Computed values

SrNiTeO$_{6}$ (P312, #149), p-type carriers by HSE06+SOC (remark: The holes are so heavy that they may hop rather than move in bands, which the calculation assumes) -> Seebeck coefficient at 600 K (doping 1e+18 per cm³) 856 μV/K, Seebeck coefficient at 600 K (doping 1e+19 per cm³) 657 μV/K, Seebeck coefficient at 600 K (doping 1e+20 per cm³) 459 μV/K, Seebeck coefficient at 600 K (doping 1e+21 per cm³) 262 μV/K